Relaxed structures from a DFT study of these cases:
- Zn on Ga's site with added H near the interface of Si3N4 on the polar faces of GaN
- Zn on Ga's site near the interface of Si3N4 on the polar faces of GaN

They can include metastable forms and reference structures, such as a clean host or a free molecule. Learned potentials proposed many of the starting structures, and made any amorphous part.

A periodic cell (Ga74H22N146Si50Zn), relaxed in r2SCAN:
293
Lattice="11.4786 0 0 -0.4415 11.4701 0 -0.2932 -0.2245 23.9293" pbc="T T T"
H 7.241 10.315 0.018
N 10.16 1.225 0.444
N 0.031 6.622 0.542
N 9.181 4.395 0.681
N 1.685 0.425 0.836
N 6.991 1.959 0.794
N 3.837 2.707 0.839
N 0.762 3.557 0.834
N 6.128 4.973 0.761
N 2.166 8.853 0.823
N 10.537 9.629 0.779
N 4.301 11.087 0.783
N 3.058 5.768 0.854
N 8.3 7.349 0.922
N 5.258 8.074 0.884
N 7.416 10.403 1.007
Ga 8.736 2.49 1.251
Ga 10.132 7.833 1.341
Ga 9.232 10.966 1.316
Ga 6.526 0.269 1.45
Ga 0.403 1.67 1.358
Ga 5.69 3.164 1.406
Ga 10.948 4.862 1.409
Ga 7.842 5.55 1.448
Ga 4.75 6.256 1.408
Ga 1.788 7.024 1.353
Ga 0.839 10.176 1.383
Ga 3.369 0.895 1.456
Ga 2.582 4.08 1.462
Ga 6.992 8.613 1.542
Ga 3.913 9.333 1.49
N 0.355 1.729 3.334
N 8.795 2.493 3.268
N 10.966 4.813 3.326
N 1.7 7.085 3.336
N 10.103 7.834 3.305
N 9.22 10.928 3.295
N 6.531 0.189 3.401
N 3.47 0.939 3.406
N 5.651 3.25 3.365
N 2.569 3.997 3.403
N 7.869 5.532 3.365
N 4.814 6.311 3.378
N 6.993 8.611 3.446
N 3.905 9.359 3.409
N 0.811 10.115 3.357
Ga 1.679 0.439 3.992
Ga 10.092 1.226 3.994
Ga 7.01 1.988 3.96
Ga 3.898 2.727 4.025
Ga 0.804 3.496 3.993
Ga 9.209 4.257 3.973
Ga 6.096 5.02 4.013
Ga 3.025 5.801 3.979
Ga -0.041 6.58 3.98
Ga 8.331 7.321 3.98
Ga 2.118 8.857 4.021
Ga 10.529 9.639 3.973
Ga 7.456 10.42 4.005
Ga 5.225 8.079 4.053
Ga 4.343 11.15 4.057
N 7.006 1.979 5.93
N 0.814 3.494 5.949
N 9.214 4.266 5.926
N 3.023 5.8 5.944
N -0.045 6.544 5.918
N 8.308 7.32 5.912
N 10.523 9.617 5.941
N 1.685 0.443 5.962
N 10.095 1.211 5.956
N 3.9 2.736 5.974
N 6.106 5.022 5.954
N 5.223 8.093 5.988
N 2.125 8.87 5.969
N 7.459 10.407 5.956
N 4.344 11.153 6
Ga 10.087 7.807 6.466
Ga 6.564 0.199 6.604
Ga 3.446 0.958 6.617
Ga 0.381 1.718 6.627
Ga 8.763 2.483 6.58
Ga 5.671 3.235 6.589
Ga 2.578 4.019 6.597
Ga 10.984 4.767 6.579
Ga 7.873 5.537 6.551
Ga 4.784 6.297 6.596
Ga 1.713 7.082 6.585
Ga 7.002 8.622 6.569
Ga 3.889 9.366 6.617
Ga 0.799 10.139 6.647
Ga 9.222 10.896 6.633
N 10.055 7.672 8.401
N 8.747 2.521 8.532
N 5.669 3.241 8.54
N 10.999 4.769 8.535
N 7.865 5.555 8.49
N 4.792 6.295 8.545
N 1.721 7.097 8.531
N 7.002 8.637 8.516
N 6.551 0.194 8.566
N 3.473 0.987 8.573
N 0.395 1.727 8.604
N 2.581 4.027 8.558
H 10.291 8.641 8.591
N 3.896 9.358 8.557
N 0.864 10.173 8.596
N 9.194 10.95 8.571
Ga 9.203 4.311 9.125
Ga -0.019 6.555 9.137
Ga 8.285 7.332 9.12
Ga 5.237 8.091 9.141
Ga 10.065 1.266 9.192
Ga 6.99 1.981 9.188
Ga 3.907 2.766 9.217
Ga 0.841 3.508 9.243
Ga 6.123 5.015 9.156
Ga 3.019 5.809 9.198
Ga 2.127 8.876 9.238
Ga 7.466 10.409 9.204
Ga 4.328 11.143 9.177
Ga 1.755 0.467 9.281
Zn 10.675 10.189 9.623
N 8.365 7.403 11.028
N 10.064 1.259 11.143
N 9.203 4.358 11.05
N 6.151 5.003 11.107
N 3.007 5.819 11.145
N -0.06 6.665 11.05
N 5.256 8.059 11.079
N 4.285 11.105 11.116
N 6.997 1.974 11.158
N 3.905 2.778 11.174
N 0.831 3.546 11.24
N 2.147 8.855 11.2
N 7.446 10.411 11.177
N 1.738 0.45 11.28
N 10.573 9.816 11.541
Ga 6.484 0.165 11.719
Ga 8.776 2.582 11.7
Ga 10.963 4.889 11.653
Ga 7.881 5.643 11.716
Ga 4.802 6.264 11.707
Ga 10.106 7.945 11.747
Ga 7.008 8.604 11.71
Ga 5.678 3.236 11.78
Ga 1.679 7.071 11.821
Ga 3.94 9.292 11.755
Ga 3.51 0.986 11.863
Ga 0.356 1.727 11.855
Ga 2.606 4.069 11.926
Ga 9.113 11.04 11.966
Ga 0.961 10.132 12.093
H 0.21 1.53 13.393
N 6.105 -0.007 13.55
H 3.823 1.149 13.454
N 8.943 2.954 13.556
N 10.8 5.199 13.586
N 8.081 5.775 13.633
N 5.013 6.104 13.603
N 9.998 7.803 13.643
N 6.99 8.278 13.597
N 1.404 7.136 13.745
N 2.951 4.276 13.802
N 4.069 8.679 13.751
N 5.58 3.143 13.862
N 9.02 0.006 13.966
H -0.011 4.528 13.998
N 1.605 9.825 13.997
H 6.55 3.387 14.095
Si 9.153 4.575 14.082
H 4.272 9.616 14.133
Si 8.404 7.415 14.157
Si 5.502 7.609 14.198
Si -0.213 6.833 14.274
Si 4.558 4.65 14.356
H 0.446 2.655 14.456
Si 2.397 8.332 14.495
H 9.319 10.977 14.514
Si 5.57 1.325 14.563
Si 6.949 11.183 14.635
Si 8.82 1.727 14.728
N 0.551 3.394 15.155
N 7.236 1.381 15.285
Si 2.175 3.9 15.269
Si 0.901 10.595 15.277
N 1.514 0.804 15.515
N 9.207 4.329 15.75
N 10.671 10.636 15.689
N 3.369 2.729 15.847
N 4.647 0.444 15.907
N 10.09 1.835 15.92
N 5.696 7.642 15.911
N 8.47 7.854 15.864
N 6.586 10.169 15.933
N -0.383 6.782 16.023
N 4.71 4.825 16.089
Si 10.615 3.457 16.177
N 2.807 8.032 16.182
Si -0.11 0.8 16.29
Si 3.017 1.169 16.285
H 9.045 5.116 16.364
N 1.954 5.247 16.401
Si 7.04 8.583 16.447
Si 9.807 7.578 16.904
Si 4.38 7.918 16.91
N 1.29 10.024 16.916
Si 5.266 10.857 16.924
Si 4.539 3.332 16.981
H 6.417 2.045 17.061
Si 3.45 5.385 17.206
Si 0.503 5.744 17.16
Si -0.365 10.192 17.312
N 4.25 9.567 17.54
N 11.075 4.201 17.619
Si 2.513 9.157 17.614
N 5.694 2.348 17.72
H 6.812 6.037 17.839
N 2.591 1.344 17.932
N 10.303 8.907 17.949
N -0.148 0.311 18.012
N 9.399 6.426 18.093
N 4.069 6.686 18.108
N 6.855 0.111 18.177
N 3.497 3.992 18.199
N 7.087 8.758 18.159
H 2.046 0.603 18.345
N 0.607 6.738 18.596
H 8.74 2.13 18.661
Si 7.927 5.981 18.797
Si 2.671 2.722 18.939
Si 7.372 10.351 18.887
N 9.64 2.196 19.129
Si 10.061 3.876 19.056
Si 5.914 1.264 19.154
N 8.354 4.415 19.337
N 2.111 8.837 19.346
Si 10.36 0.676 19.427
Si 10.568 6.501 19.378
N 8.979 10.661 19.512
Si 6.503 8.115 19.724
Si 10.11 9.285 19.653
Si 4.279 6.265 19.831
N 4.977 -0.077 19.955
N 1.296 3.016 19.966
Si 1.607 7.256 19.95
N 3.812 2.289 20.124
N 10.928 4.966 20.081
N 5.429 4.89 20.17
N 2.567 5.847 20.278
N 7.499 6.849 20.251
N 9.9 7.759 20.325
N 4.896 7.912 20.279
N 6.639 9.744 20.323
N 6.4 2.462 20.37
Si 7.115 4.027 20.437
N 2.143 0.307 20.511
Si 1.125 4.642 20.616
N -0.027 9.877 20.606
Si 1.719 10.052 20.591
Si 3.776 0.73 20.798
Si 4.896 3.356 20.758
Si 4.781 9.726 20.809
N 10.989 0.924 21.14
Si 1.13 1.586 21.056
H -0.386 10.693 21.12
Si 8.694 7.36 21.475
H 0.166 8.222 21.529
N 0.706 7.357 21.569
N 3.138 9.866 21.684
Si 7.26 10.084 21.921
N 8.363 0.276 22.149
N 7.362 4.292 22.174
N 0.774 4.819 22.324
N 8.205 8.735 22.324
N 4.515 3.627 22.415
N 9.546 6.015 22.365
N 5.53 10.138 22.41
H 7.563 0.814 22.503
N 4.079 0.93 22.475
Si 9.803 1.249 22.503
N 1.676 2.29 22.538
N 10.121 3.023 22.519
H 5.495 6.112 22.563
Si -0.163 6.227 22.651
Si 8.968 4.384 22.835
Si 5.784 4.714 22.941
Si 3.427 2.396 23.048
Si 0.381 3.341 23.042
Si 4.051 10.819 22.963
H 1.932 8.632 23.731
H 10.172 9.391 23.687
H 7.954 7.278 23.84
H 4.996 7.904 23.794

A periodic cell (Ga74H22N146Si50Zn), relaxed in r2SCAN:
293
Lattice="11.4786 0 0 -0.4415 11.4701 0 -0.2932 -0.2245 23.9293" pbc="T T T"
H 7.242 10.316 0.014
N 10.161 1.233 0.437
N 0.033 6.631 0.54
N 9.184 4.405 0.679
N 1.687 0.433 0.83
N 6.992 1.969 0.784
N 3.839 2.716 0.835
N 0.763 3.567 0.831
N 6.132 4.983 0.759
N 3.06 5.777 0.85
N 2.168 8.86 0.82
N 10.539 9.637 0.774
N 4.303 11.094 0.777
N 8.305 7.357 0.918
N 5.263 8.08 0.879
N 7.418 10.41 1.003
Ga 8.736 2.501 1.245
Ga 10.135 7.843 1.342
Ga 9.234 10.974 1.31
Ga 6.528 0.279 1.441
Ga 3.372 0.904 1.449
Ga 0.405 1.68 1.35
Ga 5.692 3.173 1.403
Ga 10.951 4.874 1.412
Ga 4.752 6.264 1.406
Ga 1.788 7.031 1.353
Ga 0.842 10.184 1.378
Ga 2.584 4.089 1.459
Ga 7.846 5.561 1.451
Ga 6.997 8.618 1.541
Ga 3.918 9.341 1.483
N 0.357 1.745 3.323
N 8.794 2.509 3.259
N 10.967 4.831 3.329
N 1.698 7.092 3.335
N 10.107 7.849 3.302
N 9.221 10.941 3.289
N 6.53 0.203 3.391
N 3.475 0.952 3.396
N 5.654 3.263 3.362
N 2.571 4.006 3.4
N 7.874 5.549 3.368
N 4.815 6.321 3.375
N 6.999 8.616 3.443
N 3.912 9.368 3.4
N 0.815 10.126 3.352
Ga 1.683 0.456 3.975
Ga 10.092 1.244 3.977
Ga 7.013 2 3.955
Ga 3.901 2.738 4.021
Ga 0.805 3.511 3.99
Ga 9.211 4.271 3.974
Ga 6.101 5.033 4.012
Ga 3.026 5.81 3.976
Ga -0.046 6.601 3.996
Ga 8.345 7.337 3.996
Ga 5.23 8.087 4.049
Ga 2.126 8.863 4.006
Ga 10.532 9.65 3.972
Ga 7.451 10.43 3.989
Ga 4.343 11.161 4.05
N 1.692 0.469 5.942
N 10.094 1.238 5.935
N 7.008 1.991 5.926
N 0.813 3.511 5.945
N 9.216 4.282 5.925
N 3.024 5.809 5.94
N -0.053 6.573 5.936
N 8.329 7.343 5.93
N 10.528 9.649 5.938
N 7.442 10.417 5.936
N 3.904 2.748 5.971
N 6.113 5.035 5.953
N 5.229 8.1 5.983
N 2.14 8.873 5.95
N 4.34 11.164 5.993
Ga 6.557 0.212 6.596
Ga 3.447 0.973 6.617
Ga 0.381 1.733 6.615
Ga 8.764 2.5 6.581
Ga 5.674 3.248 6.585
Ga 2.579 4.029 6.592
Ga 10.984 4.788 6.582
Ga 7.881 5.556 6.555
Ga 4.785 6.305 6.593
Ga 1.715 7.091 6.585
Ga 10.096 7.846 6.556
Ga 7.006 8.631 6.567
Ga 3.898 9.374 6.61
Ga 0.835 10.16 6.598
Ga 9.195 10.933 6.582
N 8.759 2.514 8.533
N 5.668 3.244 8.537
N 11.002 4.779 8.536
N 7.869 5.564 8.493
N 4.79 6.297 8.542
N 1.722 7.098 8.53
N 10.086 7.798 8.486
N 7.003 8.637 8.514
N 9.156 10.968 8.53
N 6.538 0.203 8.558
N 3.451 0.985 8.573
N 0.392 1.728 8.591
N 2.581 4.029 8.552
N 3.905 9.36 8.551
N 0.891 10.171 8.56
Zn 10.533 9.649 8.884
Ga 9.207 4.312 9.114
Ga 6.126 5.022 9.146
Ga -0.05 6.597 9.116
Ga 8.334 7.353 9.1
Ga 5.244 8.091 9.133
Ga 10.084 1.229 9.181
Ga 6.996 1.986 9.176
Ga 3.902 2.762 9.206
Ga 0.839 3.511 9.229
Ga 3.014 5.812 9.192
Ga 2.135 8.874 9.219
Ga 7.449 10.411 9.183
Ga 4.316 11.151 9.166
Ga 1.709 0.441 9.27
N 9.205 4.361 11.045
N -0.049 6.659 11.047
N 8.357 7.4 11.026
N 10.071 1.265 11.127
N 6.147 5.003 11.1
N 3.007 5.824 11.143
N 5.261 8.06 11.074
N 4.283 11.107 11.109
N 6.998 1.975 11.151
N 3.905 2.783 11.165
N 0.836 3.542 11.23
N 2.146 8.861 11.19
N 7.447 10.414 11.165
N 1.736 0.454 11.265
Ga 10.97 4.878 11.641
Ga 6.479 0.17 11.712
Ga 8.776 2.587 11.685
Ga 7.874 5.635 11.708
Ga 4.803 6.266 11.701
Ga 10.091 7.865 11.731
Ga 7.011 8.606 11.707
Ga 3.947 9.292 11.744
Ga 3.512 0.996 11.847
Ga 0.359 1.728 11.847
Ga 5.678 3.237 11.769
Ga 1.682 7.076 11.819
Ga 2.608 4.071 11.919
Ga 9.082 11.094 11.943
N 10.559 9.81 12.028
Ga 1.03 10.171 12.09
H 10.466 9.556 13.027
H 3.806 1.15 13.442
H 0.211 1.531 13.384
N 6.101 0.003 13.546
N 8.943 2.947 13.545
N 10.807 5.178 13.58
N 8.07 5.754 13.629
N 5.011 6.104 13.598
N 9.989 7.744 13.648
N 6.994 8.269 13.593
N 1.403 7.143 13.745
N 4.074 8.677 13.745
N 2.948 4.278 13.799
N 5.576 3.146 13.855
N 9.004 0.024 13.962
H -0.011 4.498 13.988
N 1.637 9.834 14.002
H 6.547 3.392 14.086
Si 9.154 4.563 14.074
H 4.275 9.616 14.125
Si 8.39 7.387 14.163
Si 5.501 7.607 14.195
Si -0.204 6.802 14.281
Si 4.556 4.651 14.352
H 0.453 2.646 14.461
Si 2.407 8.332 14.497
H 9.306 10.998 14.503
Si 5.565 1.335 14.563
Si 6.94 11.195 14.636
Si 8.812 1.733 14.728
N 0.556 3.387 15.16
N 7.227 1.392 15.289
Si 2.179 3.9 15.268
Si 0.922 10.599 15.279
N 1.52 0.807 15.513
N 9.21 4.322 15.742
N 10.684 10.63 15.671
N 3.376 2.732 15.844
N 4.646 0.446 15.906
N 10.09 1.832 15.914
N 5.698 7.644 15.907
N 8.468 7.847 15.863
N 6.586 10.172 15.929
N -0.381 6.771 16.026
N 4.711 4.829 16.085
Si 10.618 3.453 16.177
N 2.812 8.029 16.183
Si -0.108 0.797 16.279
Si 3.021 1.174 16.286
H 9.038 5.106 16.358
N 1.955 5.247 16.4
Si 7.04 8.585 16.444
Si 9.808 7.571 16.902
Si 4.384 7.919 16.91
N 1.295 10.024 16.916
Si 5.267 10.859 16.923
Si 4.543 3.337 16.98
H 6.418 2.048 17.058
Si 3.452 5.389 17.203
Si 0.506 5.739 17.165
Si -0.363 10.188 17.301
N 4.253 9.568 17.539
N 11.075 4.199 17.619
Si 2.517 9.156 17.615
N 5.696 2.352 17.719
H 6.814 6.037 17.838
N 2.589 1.35 17.93
N 10.304 8.905 17.94
N -0.151 0.307 17.999
N 9.4 6.424 18.093
N 4.073 6.688 18.106
N 6.856 0.114 18.174
N 3.5 3.996 18.196
N 7.088 8.761 18.155
H 2.039 0.61 18.34
H 8.743 2.129 18.649
N 0.609 6.737 18.596
Si 7.928 5.982 18.798
Si 2.673 2.727 18.937
Si 7.373 10.354 18.883
N 9.641 2.195 19.122
Si 10.062 3.876 19.057
Si 5.916 1.268 19.152
N 8.356 4.416 19.337
N 2.113 8.838 19.344
Si 10.362 0.676 19.421
Si 10.569 6.502 19.378
N 8.98 10.662 19.504
Si 10.112 9.287 19.646
Si 6.504 8.118 19.722
Si 4.282 6.267 19.83
N 4.978 -0.072 19.95
N 1.298 3.021 19.964
Si 1.609 7.258 19.951
N 3.813 2.295 20.121
N 10.929 4.967 20.08
N 5.432 4.893 20.167
N 7.501 6.853 20.249
N 2.57 5.851 20.277
N 9.902 7.763 20.32
N 4.897 7.916 20.277
N 6.641 9.748 20.319
N 6.402 2.465 20.37
Si 7.117 4.028 20.438
N 2.143 0.312 20.507
Si 1.126 4.645 20.615
N -0.026 9.882 20.597
Si 1.72 10.057 20.587
Si 3.777 0.735 20.795
Si 4.897 3.36 20.756
Si 4.782 9.731 20.806
N 10.99 0.929 21.134
Si 1.131 1.591 21.053
H -0.386 10.696 21.112
Si 8.696 7.366 21.472
H 0.167 8.227 21.524
N 0.708 7.363 21.566
N 3.14 9.872 21.679
Si 7.262 10.091 21.917
N 8.364 0.282 22.142
N 7.365 4.297 22.173
N 0.776 4.826 22.322
N 8.208 8.743 22.319
N 4.517 3.634 22.412
N 9.548 6.022 22.361
N 5.532 10.144 22.405
H 7.564 0.822 22.494
N 4.079 0.937 22.47
Si 9.804 1.255 22.498
N 1.676 2.297 22.535
N 10.122 3.03 22.514
H 5.498 6.118 22.558
Si -0.161 6.234 22.651
Si 8.97 4.392 22.834
Si 5.787 4.721 22.94
Si 3.429 2.403 23.044
Si 0.381 3.348 23.04
Si 4.053 10.826 22.959
H 1.933 8.636 23.728
H 10.174 9.397 23.682
H 7.96 7.283 23.836
H 5.004 7.908 23.789

A periodic cell (Ga74H22N146Si50Zn), relaxed in r2SCAN:
293
Lattice="11.4786 0 0 -0.4415 11.4701 0 -0.2932 -0.2245 23.9293" pbc="T T T"
H 7.248 10.308 0.018
N 10.163 1.232 0.439
N 0.035 6.632 0.541
N 9.185 4.407 0.683
N 1.689 0.435 0.828
N 6.995 1.969 0.786
N 3.841 2.716 0.837
N 0.764 3.569 0.834
N 6.134 4.983 0.762
N 2.17 8.86 0.826
N 10.542 9.638 0.777
N 4.304 11.094 0.779
N 3.061 5.779 0.853
N 8.307 7.358 0.923
N 5.267 8.081 0.887
N 7.42 10.408 1.006
Ga 8.738 2.501 1.253
Ga 10.137 7.845 1.35
Ga 9.236 10.973 1.318
Ga 6.532 0.278 1.448
Ga 0.407 1.679 1.358
Ga 5.695 3.173 1.41
Ga 10.953 4.876 1.42
Ga 4.753 6.265 1.413
Ga 1.789 7.033 1.364
Ga 0.844 10.187 1.385
Ga 3.372 0.904 1.456
Ga 2.587 4.091 1.464
Ga 7.848 5.564 1.46
Ga 3.92 9.341 1.491
Ga 7 8.618 1.554
N 0.36 1.746 3.329
N 8.799 2.51 3.264
N 10.971 4.836 3.336
N 1.698 7.094 3.344
N 10.11 7.852 3.306
N 9.224 10.943 3.292
N 6.535 0.203 3.396
N 3.477 0.953 3.401
N 5.658 3.265 3.366
N 2.574 4.008 3.404
N 7.878 5.554 3.376
N 4.818 6.322 3.38
N 3.914 9.369 3.407
N 0.818 10.128 3.354
N 7.005 8.617 3.454
Ga 1.684 0.454 3.989
Ga 10.096 1.242 3.989
Ga 7.016 2.001 3.961
Ga 3.904 2.739 4.027
Ga 0.807 3.513 3.996
Ga 9.214 4.273 3.982
Ga 6.106 5.035 4.019
Ga 3.027 5.813 3.984
Ga -0.047 6.607 4.013
Ga 8.355 7.341 4.014
Ga 2.125 8.867 4.019
Ga 10.536 9.652 3.983
Ga 7.459 10.432 4.003
Ga 5.233 8.089 4.056
Ga 4.347 11.162 4.055
N 10.098 1.235 5.944
N 7.012 1.994 5.929
N 9.22 4.283 5.932
N 3.027 5.811 5.946
N 8.344 7.35 5.947
N 10.533 9.654 5.934
N 7.454 10.42 5.947
N 1.692 0.466 5.951
N 3.907 2.75 5.975
N 0.815 3.516 5.95
N 6.119 5.039 5.959
N -0.057 6.586 5.953
N 5.231 8.102 5.988
N 2.136 8.88 5.961
N 4.345 11.166 5.996
Ga 6.564 0.213 6.597
Ga 3.446 0.972 6.62
Ga 0.383 1.734 6.619
Ga 8.77 2.498 6.584
Ga 5.679 3.25 6.589
Ga 2.582 4.03 6.595
Ga 10.987 4.797 6.587
Ga 7.889 5.563 6.561
Ga 4.789 6.308 6.596
Ga 1.716 7.095 6.59
Ga 10.108 7.883 6.608
Ga 7.011 8.633 6.571
Ga 3.896 9.376 6.611
Ga 0.815 10.159 6.636
Ga 9.218 10.92 6.619
N 8.761 2.519 8.536
N 5.673 3.247 8.543
N 11.005 4.786 8.544
N 7.876 5.571 8.501
N 4.794 6.298 8.546
N 1.726 7.097 8.535
N 10.103 7.851 8.529
N 7.004 8.635 8.518
N 9.174 10.961 8.543
N 6.54 0.206 8.558
N 3.455 0.989 8.576
N 0.397 1.733 8.594
N 2.586 4.03 8.557
N 3.91 9.361 8.552
N 0.883 10.174 8.572
Ga 9.211 4.313 9.112
Ga 6.133 5.026 9.145
Ga -0.053 6.612 9.114
Ga 8.351 7.366 9.097
Ga 5.247 8.093 9.131
Ga 10.087 1.226 9.177
Ga 7.001 1.985 9.177
Ga 3.906 2.762 9.206
Ga 0.842 3.513 9.227
Ga 3.018 5.812 9.189
Ga 2.132 8.88 9.208
Ga 7.46 10.415 9.168
Ga 4.319 11.152 9.161
Ga 1.712 0.438 9.268
Zn 10.552 9.697 9.271
N 9.208 4.354 11.049
N 8.358 7.393 11.038
N 10.074 1.263 11.128
N 6.153 5.001 11.106
N 3.014 5.814 11.143
N -0.049 6.648 11.059
N 5.257 8.058 11.077
N 4.286 11.107 11.107
N 7.001 1.971 11.155
N 3.908 2.776 11.172
N 0.838 3.54 11.236
N 2.152 8.849 11.183
N 7.441 10.406 11.151
N 1.739 0.452 11.279
N 10.568 9.772 11.474
Ga 10.973 4.874 11.621
Ga 10.112 7.933 11.63
Ga 6.49 0.161 11.705
Ga 8.782 2.572 11.683
Ga 7.884 5.634 11.683
Ga 4.807 6.264 11.697
Ga 7.007 8.607 11.687
Ga 3.939 9.296 11.732
Ga 3.513 0.984 11.837
Ga 0.357 1.722 11.846
Ga 5.682 3.234 11.768
Ga 1.691 7.07 11.798
Ga 9.143 11.019 11.844
Ga 2.61 4.065 11.915
Ga 0.936 10.13 12.004
H 0.202 1.542 13.387
N 6.093 -0.031 13.535
H 3.888 1.17 13.456
N 8.944 2.962 13.545
N 10.802 5.214 13.577
N 8.131 5.797 13.613
N 5.019 6.107 13.6
N 6.98 8.285 13.591
N 1.427 7.127 13.745
N 10.02 7.83 13.659
N 4.066 8.687 13.746
N 5.573 3.151 13.848
N 2.947 4.281 13.796
N 9.002 0.019 13.944
H -0.01 4.532 13.991
H 10.228 8.784 13.967
N 1.577 9.805 13.978
H 6.542 3.377 14.095
Si 9.162 4.569 14.078
H 4.278 9.63 14.111
Si 8.336 7.397 14.175
Si 5.484 7.617 14.194
Si 4.557 4.65 14.346
Si -0.139 6.763 14.301
H 0.439 2.659 14.436
Si 5.525 1.311 14.522
Si 2.407 8.344 14.491
H 9.307 11.01 14.486
Si 6.939 11.195 14.621
Si 8.803 1.725 14.707
N 0.543 3.403 15.135
N 7.212 1.391 15.255
Si 2.174 3.896 15.26
Si 0.916 10.595 15.265
N 1.505 0.803 15.507
N 9.211 4.332 15.744
N 10.678 10.609 15.667
N 3.361 2.725 15.841
N 4.63 0.433 15.897
N 10.082 1.828 15.902
N 5.702 7.646 15.906
N 8.48 7.877 15.851
N 6.585 10.179 15.925
N -0.38 6.777 16.024
N 4.707 4.823 16.08
Si 10.613 3.447 16.17
N 2.811 8.032 16.177
Si -0.124 0.786 16.269
Si 3.009 1.167 16.284
H 9.052 5.112 16.367
N 1.951 5.245 16.395
Si 7.034 8.6 16.446
Si 9.808 7.576 16.912
Si 4.383 7.917 16.908
N 1.3 10.028 16.909
Si 5.262 10.862 16.917
H 6.404 2.037 17.043
Si 4.535 3.329 16.972
Si 3.451 5.384 17.199
Si 0.507 5.728 17.173
Si -0.355 10.186 17.304
N 4.255 9.565 17.538
N 11.072 4.194 17.612
Si 2.519 9.158 17.614
N 5.687 2.342 17.709
H 6.814 6.036 17.832
N 2.58 1.347 17.928
N 10.308 8.904 17.942
N -0.159 0.303 17.99
N 9.396 6.421 18.088
N 4.07 6.685 18.101
N 6.853 0.114 18.171
N 3.494 3.991 18.19
N 7.093 8.761 18.154
H 2.044 0.604 18.349
H 8.739 2.126 18.65
N 0.606 6.735 18.594
Si 7.923 5.978 18.797
Si 2.67 2.724 18.936
Si 7.37 10.356 18.883
Si 5.91 1.268 19.148
N 9.641 2.192 19.116
Si 10.059 3.871 19.056
N 8.355 4.414 19.334
N 2.108 8.838 19.341
Si 10.361 0.674 19.421
Si 10.567 6.498 19.379
N 8.979 10.661 19.503
Si 6.504 8.118 19.723
Si 10.109 9.287 19.651
Si 4.281 6.265 19.828
N 4.974 -0.074 19.947
N 1.296 3.02 19.963
Si 1.607 7.258 19.951
N 3.814 2.292 20.116
N 10.928 4.963 20.075
N 5.43 4.892 20.161
N 7.5 6.852 20.246
N 2.568 5.849 20.272
N 9.898 7.76 20.317
N 4.896 7.915 20.272
N 6.639 9.748 20.317
N 6.4 2.464 20.364
Si 7.117 4.026 20.439
N 2.141 0.312 20.507
Si 1.125 4.643 20.618
N -0.028 9.882 20.597
Si 1.72 10.057 20.588
Si 3.776 0.733 20.796
Si 4.896 3.36 20.755
Si 4.78 9.732 20.806
N 10.989 0.928 21.132
Si 1.129 1.591 21.056
H -0.387 10.697 21.111
Si 8.695 7.363 21.474
H 0.166 8.226 21.522
N 0.705 7.36 21.561
N 3.138 9.871 21.677
Si 7.26 10.091 21.918
N 8.363 0.281 22.143
N 7.365 4.295 22.173
N 0.774 4.825 22.322
N 8.207 8.742 22.313
N 4.518 3.633 22.411
N 9.548 6.02 22.36
N 5.529 10.144 22.402
H 7.565 0.818 22.506
N 4.079 0.936 22.47
Si 9.803 1.254 22.505
N 1.677 2.298 22.535
N 10.123 3.029 22.515
H 5.498 6.114 22.557
Si -0.161 6.233 22.657
Si 8.971 4.39 22.839
Si 5.788 4.718 22.945
Si 3.43 2.402 23.048
Si 0.381 3.348 23.045
Si 4.052 10.826 22.963
H 1.936 8.635 23.734
H 10.178 9.399 23.686
H 7.96 7.283 23.841
H 5.01 7.91 23.797
